r2SCAN predicts that bulk AlP (F-43m) in which 3.12% of the phosphorus sites are occupied by germanium (impurity density 7.6×10²⁰ cm⁻³) (periodically repeated neutral impurity with -43m point symmetry, at the pure host's r2SCAN lattice constants, SOC not included) (remark: not checked against measurements; another form is close in energy, and other methods may prefer it; its carriers are neither clearly free nor bound) has a total moment μ_tot per dopant of 0.96 μB, an atom-resolved magnetic moment M(Ge) of 0.17 μB and a magnetic moment on the nearest neighbors of Ge of 0.06 μB.